Formula; Space group; Theory; Result
ordered NbPdSi₀.₇₅Ge₀.₂₅; No. 6; r2SCAN; density of states within about 0.4 eV of the Fermi level 0.535 states/eV per atom
ordered Ga₁.₅Al₁.₅P₂N; No. 156; HSE06; calculated band gap 0.6 eV